First-principles data

- indium monophosphide [No. 216], interstitial H atom at the P-type core of a perfect 60-degree dislocation, Burgers vector 1/2⟨110⟩, line along ⟨110⟩, glide plane (111), core structure: glide set, with a 5/7 ring and a single period, one defect per 16.7 Å of line: r²SCAN nearest-neighbour distance of H in the bulk, charge state +1 1.42 Å, Löwdin atomic charge on H in the bulk (q = +1) -0.02 e